Calculations on an O vacancy holding one H (charge -1; with two electrons trapped on metals) in InGaZnO4 (amorphous, quench rate = 270 K/ps) with DFT-r2SCAN (remark: not checked against measurements; a learned potential made the glass; without the cell's charged background, about 0.2 eV higher per unit of positive charge; with the core hole its sign may differ; most sites may ionize in a larger cell; some sites aren't minima in HSE06; some sites include a lasting rearrangement of the glass; most sites are probably less stable than at charge +1) yield an initial-state O 1s core-electron binding energy shift (ΔCEBE) from the same atoms in the defect-free host, averaged over O within 4 Å of the defect, mean of 26 sites sampled of -0.05 eV, an initial-state O 1s BE shift (avg. over O within 4 Å of the defect vs. same atoms without it, min. of 26 sites) of -0.25 eV and an initial-state O 1s core-electron binding energy shift (ΔCEBE) from the same atoms in the defect-free host, averaged over O within 4 Å of the defect, maximum of 26 sites sampled of 0.21 eV.
With DFT-r2SCAN, we obtain for an O atom (bonded to 3 In; 2.91 Å from the defect) at an O vacancy with one H 3.1 Å away (charge -1; as H on metal; the missing O was bonded to 3 In; the metals nearest to the vacant site are In at 1.5 Å, In at 2.1 Å, In at 2.4 Å, Zn at 2.4 Å and In at 3.6 Å) in amorphous In-Zn mixed oxide with a molar In-to-Zn ratio of 2:1 (remark: not checked against measurements; a learned potential made the glass; it may ionize in a larger cell; metals trap two of the electrons, and in HSE06 such forms are almost never as stable as charge +1; includes a lasting rearrangement of the glass; without the cell's charged background, about 0.2 eV higher per unit of positive charge; with the core hole its sign may differ) an initial-state contribution to the O 1s binding energy shift from the average over O atoms in the defect-free film of -0.47 eV and an initial-state ΔBE(O 1s) vs. the same atom without the defect of -0.05 eV.